First-principles data

stack of α-In2Se3 (fourfold side down), α-In2Se3 (fourfold side down) and α-In2Se3 (fourfold side up) (bottom to top) in AbBcA BaAcB AcBbA stacking, bottom-up stacking notation, uppercase anions | HSE06 on r2SCAN+rVV10 geometries (remark: not checked against measurements) | mean electrostatic potential at the atomic positions in layer 2 referenced to that in layer 1 (bottom layer counted first) -1340.5 mV | mean electrostatic potential at the atomic positions in layer 3 referenced to that in layer 2 (bottom layer counted first) -14.3 mV
Hg3Tl [#221], after r2SCAN structural relaxation | r2SCAN + spin-orbit coupling | ρ₀ × λ, isotropic constant electron mean free path 14.3 ×10⁻¹⁶ Ω m²
the gas-phase reaction [GaPh3]2 → 2 GaPh3 | a collision-limit estimate on PBE0-D3(BJ) (remark: not checked against measurements; the dimer is a loose pair; at the collision or kT/h limit) | maximum possible log10 k∞ at 200 °C, k∞ in s⁻¹ 13.0
lone Mo adatom on the Zn-alloyed Ta(110) surface, with Zn in 25% of top-layer sites | r2SCAN+rVV10 (remark: this method missed its lab check on metal adatoms; the added element's arrangement is assumed) | adatom adsorption energy, E_ads = E(slab+atom) − E(slab) − E(atom) -4.765 eV
the gas-phase reaction Ti(MeCp)(OEt)3 → Ti(MeCp)(OEt)2 + OEt | ωB97M-V//PBE0-D3(BJ) (remark: not checked against measurements; unsure, as CCSD(T) disagrees) | bond dissociation enthalpy, ΔH_298 339.1 kJ mol⁻¹ | Gibbs energy change on reaction at 298 K and 1 bar 277 kJ mol⁻¹ | Gibbs energy change on reaction at 500 K and 1 bar 233 kJ mol⁻¹ | Gibbs energy change on reaction at 700 K and 1 bar 188 kJ mol⁻¹
H-covered AlN(0001)-2×2 with N adatoms, reaction Ga(CH3)3(g) + H* → Ga(CH3)2* + CH4(g) (exchange with a surface group; the molecule's C atom bonds to the surface group's H atom, and the rest of the molecule stays on the surface) at a surface N adatom, 1.00 nm² cell | transition-state theory on r2SCAN+rVV10 (remark: not checked against measurements; a higher saddle may lie on the way) | log10(rate/s⁻¹) per free site from the gas at 1 Torr, 1100 °C -1.1 | log10(rate/s⁻¹) per free site from the gas at 1 Torr, 1350 °C -0.8 | log10(rate/s⁻¹) per free site from the gas at 1 Torr, 1600 °C -0.5 | log10 k_ads→TS (k in s⁻¹) at 1100 °C 7.3 | log10 k_ads→TS (k in s⁻¹) at 1350 °C 8.2 | log10 k_ads→TS (k in s⁻¹) at 1600 °C 8.8
4H-SiC, point defect Os_Si, at the h site of Si, total magnetic moment 0 μ_B for q = 0 and 1 μ_B for q = -1 | DD-r2SCAN (remark: such values missed their lab check) | relaxation energy in charge state 0, from the equilibrium geometry of charge state -1 0.28 eV | mean number of phonons emitted (Huang–Rhys factor) on relaxing in charge state 0 from the charge -1 geometry 3.4 | ħΩ (charge 0, 0/-1 configuration coordinate) 73 meV | relaxation energy in charge state -1, from the equilibrium geometry of charge state 0 0.27 eV | mean number of phonons emitted (Huang–Rhys factor) on relaxing in charge state -1 from the charge 0 geometry 3.3 | ħΩ (charge -1, 0/-1 configuration coordinate) 70 meV
reaction Mo((CH3)3CN)2(N(CH3)2)2* → Mo(CH3C(CH2)(CH3)N)((CH3)3CN)(N(CH3)2)2* + H* on Mo(110) precovered with 4.6 H per nm², surface cell area 1.75 nm² | harmonic transition-state theory on optB88-vdW//rev-vdW-DF2 (remark: the same calculation in rev-vdW-DF2 missed its lab check on clean surfaces' barriers; may be too fast, as any rise to the separated fragments isn't counted) | log10(kf/s⁻¹) at 200 °C 4.8 | log10(kf/s⁻¹) at 300 °C 6.1 | log10(kf/s⁻¹) at 400 °C 7.1 | log10 of the unblocked reaction probability per gas-surface encounter at 300 °C (no blocking by the layer) 0.0